{"formula": "Si: the Si(001) surface with 1 P and 2 H added, and 2 Si removed, structure 76574b", "xc": "PBEsol", "net change in energy since the start [eV]": -0.29}